CoNiCuAl [P4mm] by EAM (force field) (remark: doubtful: it relaxed to a cell whose proportions differ from the given one's by over 8%) => elastic constant C44 77.62 GPa, Poisson's ratio (Hill average) 0.344
WCu [P4/nmm, #129] by PBEsol => resistivity times mean free path, ρλ (in the basal plane) 10.45 10⁻¹⁶ Ω m², resistivity times mean free path, ρλ (along c) 16.66 10⁻¹⁶ Ω m²
HfTaFe4 [P63mc], +0.75% biaxial strain in the (0001) plane by PET-OMat-S (machine-learned potential) => energy relative to the unstrained cell 0.936 meV/atom, mean in-plane stress, positive in tension 1.501 GPa
Al2NP [P3m1], +2% biaxial strain in the (0001) plane, other dimensions held by AM05 => energy relative to the unstrained cell 9.330 meV/atom, mean in-plane stress, positive in tension 4.874 GPa
WReS₂Se₂ [P6̄m2, #187], under biaxial strain of +2.25% in the (0001) plane by r2SCAN+rVV10 => computed band gap 0.0 eV
Zn₃B₂VO₈ [Pmc2₁, #26] by r2SCAN => largest spin moment on one atom 1.050 μB
WMoS4, sheet by GFN1-xTB (tight binding) => hole mass (harmonic mean over directions) 1.170 m_e
Zr₂NbN₃ [Cmmm, #65] by PBEsol (remark: doubtful: it includes the strain energy of another functional's geometry) => formation energy -1.7 eV per atom